TlCu2PdCl8 (P-1) by r2SCAN+rVV10 shifted to the HSE06 gap -> long-wavelength index of refraction 2.76, optical dielectric constant 7.63, n at 589 nm 2.48, birefringence Δn at long wavelengths 0.526, Δn at 589 nm 0.995, lowest photon energy with direct absorption coefficient α_dir ≥ 1 μm⁻¹ 0.90 eV
Ga6Ir7Sc4 (Im-3m, no. 229) by r²SCAN -> Sc-site Vzz 6.23 ×10²¹ V/m², EFG asymmetry parameter η at the Sc site 0.00, abs(CQ) for Sc 33.1 MHz, highest zero-field quadrupole resonance frequency of the Sc nuclei 7.10 MHz, Ga-site Vzz -1.99 ×10²¹ V/m², EFG asymmetry parameter η at the Ga site 0.00